Calculated properties

| compound | space group | method | result |
|---|---|---|---|
| Y4Ir3Ag | R-3m | r2SCAN | mean Bader charge (Y) 1.67 e; mean Bader charge (Ir) -1.93 e; mean Bader charge (Ag) -0.88 e |
| Ta2Nb3Mo | Cmmm | r2SCAN | mean Bader charge (Ta) -0.08 e; mean Bader charge (Nb) 0.26 e; mean Bader charge (Mo) -0.61 e |
| Ba4PdSn | C2/c | r2SCAN | mean Bader charge (Ba) 0.95 e; mean Bader charge (Pd) -1.62 e; mean Bader charge (Sn) -2.18 e |
| sekaninaite (Fe2Al4Si5O18) | - | r2SCAN+U | mean Bader charge (Fe) 1.53 e; mean Bader charge (Al) 2.59 e; mean Bader charge (Si) 3.35 e; mean Bader charge (O) -1.67 e |